formula	theory	remark	result
amorphous Hf88Mg12 oxide	r2SCAN with HSE06's shift	a learned potential made the glass	theoretical Tauc gap 5.504 eV; refractive index at 633 nm 2.062
amorphous Si82Al18 oxynitride with 73% N	r2SCAN with HSE06's shift	a learned potential made the glass	theoretical Tauc gap 4.892 eV; refractive index at 633 nm 1.911
amorphous HfO2-SiO2-Ta2O5 (25.5 mol% SiO2 and 6.4 mol% Ta2O5, balance HfO2)	r2SCAN with HSE06's shift	a learned potential made the glass	theoretical Tauc gap 5.273 eV; refractive index at 633 nm 1.954
amorphous Se67As17Ge16	r2SCAN with HSE06's shift	a learned potential made the glass; this method failed a lab check: Tauc gap, between like materials	theoretical Tauc gap 1.655 eV
amorphous Si86Al9P5 oxide	r2SCAN with HSE06's shift	a learned potential made the glass	theoretical Tauc gap 7.428 eV; refractive index at 633 nm 1.477
amorphous Al2O3/SiO2-doped HfO2 (13 mol% Al2O3 and 7.9 mol% SiO2)	r2SCAN with HSE06's shift	a learned potential made the glass	theoretical Tauc gap 5.611 eV; refractive index at 633 nm 1.973
amorphous La2O3-HfO2-SiO2 (27.5 mol% HfO2 and 19.8 mol% SiO2, balance La2O3)	r2SCAN with HSE06's shift	a learned potential made the glass	theoretical Tauc gap 5.367 eV; refractive index at 633 nm 2.005
amorphous Al0.38Hf0.37Zr0.25OxNy (N/(N+O) = 0.42)	r2SCAN with HSE06's shift	a learned potential made the glass	theoretical Tauc gap 3.430 eV; refractive index at 633 nm 2.279